Stillinger-Weber (force field) predicts that wurtzite HgS (P63mc) has a Hill shear modulus of 24.23 GPa, a VRH-averaged elastic modulus E of 65.04 GPa, a C11 of 102.7 GPa, a C12 of 54.01 GPa, a C13 of 49.01 GPa and a C33 of 107.7 GPa.

DFT (PBE) gives InBNP (P3m1) (remark: doubtful) a Hill shear modulus of 73.43 GPa, a VRH-averaged elastic modulus E of 183.9 GPa, a C11 of 230.6 GPa, a C12 of 62.98 GPa, a C13 of 48.42 GPa and a C33 of 346.5 GPa.

MACE-MPA-0 (machine-learned potential) predicts that the scandium indium nitride Sc3In2N5 (Immm) has a Hill shear modulus of 106.0 GPa and a VRH-averaged elastic modulus E of 262.0 GPa.

MACE-MPA-0 (machine-learned potential) gives SnTiSi2O8 (Pmmm) a Hill shear modulus of 121.9 GPa and a VRH-averaged elastic modulus E of 307.4 GPa.